Calculated properties

With rev-vdW-DF2, we obtain for the band of the Al-N stretch of NH2 bonded to Al (mixed with the rock of NH2 bonded to Al; motion of the slab's own bonds; 4 modes per cell) at the reacting site before the step N-H* + Hf(NEtMe)4 → N-Hf(NEtMe)3* + HNEtMe on saturated AlN(10-10) with one Al–NH2 bond per topmost Al and one N–H bond per topmost N (0.9 nm² cell) a mean bond length ⟨r⟩ of the stretching bonds of 1.844 Å.
Calculations on the reaction Ti* + F* + SiH4(g) → TiH* + SiH3F(g) at a top Ti atom (originally bonded to 4 O and 2 F) on fluorinated anatase TiO2(101), with 10.3 F per nm² (1.16 nm² cell) with rev-vdW-DF2//r2SCAN+rVV10 (remark: not checked against measurements; a state may be metastable) yield a reaction energy of ligand uptake of 0.66 eV.
Calculations on nickel at the Σ7 (0001) twist grain boundary in hexagonal close-packed ruthenium (substituting on the most open Ru site, one solute atom per 1.33 nm²) with r²SCAN (remark: this method missed its lab check) yield an E_seg relative to a substitutional site in bulk Ru (negative if bound) of -0.38 eV.
With HSE06 on r2SCAN geometries, we obtain for an H atom (of a hydroxyl; nearest O at 0.981 and 2.02 Å; its O has Ga at 1.94 Å (which has 3 O), Zn at 2.10 Å (4 O), Zn at 2.12 Å (4 O)) at interstitial H (charge -1; as a hydroxyl; nearest metals Zn at 2.4 Å, Zn at 2.5 Å, Ga at 2.6 Å, Zn at 2.7 Å and Ga at 3.2 Å) in amorphous ternary oxide containing gallium and zinc in a mole ratio of 1 to 2 (remark: such values missed their lab check, which had only other elements; a learned potential made the glass; the structure isn't a minimum in HSE06; metals trap two of the electrons, and in HSE06 such forms are almost never as stable as charge +1; includes a lasting rearrangement of the glass) a ²H quadrupole coupling constant C_Q of 0.251 MHz and an EFG asymmetry parameter η of 0.02.
Calculations on polar orthorhombic (Pca21) Hf0.5Zr0.5O2 with La on 6.25% of the cation sites and H on 3.12% of the anion sites (stress-free, one quasi-random Hf15Zr15La2O62H2 cell, uniform polarization reversal through the tetragonal structure) with r2SCAN+rVV10 yield an average displacement of the anions with respect to the cations of 0.544 Å and a path-averaged effective charge of an anion of -1.89 e.
With r2SCAN+rVV10, we obtain for an m-HfO2 (111) slab in vacuum (P21/c, 6 cation layers) (bare, doped with 2 Gd for Hf and 1 O vacancy per 49 Å² cell, dopants in the outermost cation layer) (remark: not checked against measurements) an avg. effective CN of Gd of 5.55, a mean distance from Gd to its bonded neighbours of 2.314 Å, a mean QTAIM charge of Gd of 2.14 e, a smallest gadolinium–gadolinium spacing of 3.69 Å, a distance from the O vacancy to the nearest Gd atom of 1.91 Å and an avg. bond-vector change (far from dopants) of 0.01 Å.
With TASK, we obtain for carbon on the oxygen site with added fluorine near the interface of a-Al2O3 on a-InGaZnO4 (2.8 Å into the amorphous InGaZnO4 from interface 1) (remark: one site in one model; one charge is only metastable; the glass itself may hold the carrier; includes a wider rearrangement of the stack; an unsure charge correction; the same calculation in HSE06 missed its lab check) a (+5/+4) charge transition level above the VBM of amorphous InGaZnO4 of 2.50 eV.
Calculations on the reaction Ni(tmeda)Cl2* + Si* → Ni(tmeda)Cl* + SiCl* on Ni/Si-terminated NiSi(111) precovered with 2.6 Si per nm² (1.54 nm² cell, tmeda: tetramethylethylenediamine) with rev-vdW-DF2 (remark: further bonds break past the saddle) yield a Ni-Cl separation at the saddle point for the dissociating bond of 4.28 Å, a Cl-Si separation at the saddle point for the nascent bond of 2.77 Å, a TS imaginary mode frequency with a frozen slab (absolute value) of 86 cm⁻¹, a transition-state net Bader charge of the adsorbate of -0.73 e and a ΔZPE‡ (forward) of -0.01 eV.